Task: estimate the DFT-r2SCAN result for Sc2Ni2Ga (Immm) (on the lattice of Sc2Ni2Si).
Answer: mean distance to the nearest neighbour 2.478 Å and mean distance from the Ga site to its 4 nearest neighbours 2.366 Å

Q: What does DFT-r2SCAN give for L12 Pt3Ni (Pm-3m) (under +6.75% shear between [110] and [001])?
A: The mean distance to the nearest neighbour is 2.659 Å, the shortest distance from Pt to its first shell of neighbours is 2.659 Å and the longest distance from Pt to its first shell of neighbours is 2.789 Å.

Q: What does DFT-HSE06 give for ordered LiSr0.5Ca0.5Bi (P-3m1) (same cell size and shape as Li2SrCaSb2)?
A: The mean distance to the nearest neighbour is 2.948 Å and the mean distance from the Bi site to its 3 nearest neighbours is 2.762 Å.

Q: What does DFT-r2SCAN give for CaNb2O6 (C2/m) (same cell size and shape as SrNb2O6)?
A: The mean distance to the nearest neighbour is 1.935 Å and the mean distance from the Ca site to its 6 nearest neighbours is 2.459 Å.

Task: estimate the DFT-r2SCAN result for Ga3AlPBi3 (Pmm2) (same cell size and shape as Ga3AlPSb3).
Answer: mean distance to the nearest neighbour 2.557 Å and mean distance from the Bi site to its 4 nearest neighbours 2.644 Å

Task: estimate the r2SCAN+rVV10 result for ordered Sn0.25Ge0.75Se0.25Te0.75 (Pm) (ε_biax = -1.5% in the (001) plane, all other strains zero).
Answer: mean distance to the nearest neighbour 2.693 Å, shortest distance from Ge to its first shell of neighbours 2.516 Å and longest distance from Ge to its first shell of neighbours 2.805 Å

Task: estimate the DFT-r2SCAN result for ordered Cs0.5K0.25Rb0.25CaSb (I4mm) (uniaxial [100] strain of -1.5%, laterally clamped).
Answer: mean distance to the nearest neighbour 3.373 Å, shortest distance from Ca to its first shell of neighbours 3.153 Å and longest distance from Ca to its first shell of neighbours 3.172 Å

Task: estimate the DFT-r2SCAN result for MgGaAlO4 (R3m) (same cell size and shape as MgInAlO4).
Answer: mean distance to the nearest neighbour 1.964 Å and mean distance from the Ga site to its 6 nearest neighbours 2.127 Å

Q: What does DFT-r2SCAN give for α-PbO2-type GeO2 (Pbcn) (under +1.5% shear between [010] and [100])?
A: The mean distance to the nearest neighbour is 1.864 Å, the shortest distance from O to its first shell of neighbours is 1.861 Å and the longest distance from O to its first shell of neighbours is 1.951 Å.

Task: estimate the DFT-PBEsol result for Pb4CdS5 (R-3m) (on the lattice of Pb4CdSe5).
Answer: mean distance to the nearest neighbour 2.984 Å and mean distance from the S site to its 6 nearest neighbours 3.005 Å

Task: estimate the DFT-r2SCAN result for Mg2LaCu2 (I4/mmm) (same cell size and shape as Mg2LaPt2).
Answer: mean distance to the nearest neighbour 2.747 Å and mean distance from the Cu site to its 5 nearest neighbours 2.719 Å

Task: estimate the DFT-HSE06 result for CdBiS2I (C2/m) (on the lattice of MgBiS2I).
Answer: mean distance to the nearest neighbour 2.662 Å and mean distance from the Cd site to its 6 nearest neighbours 2.783 Å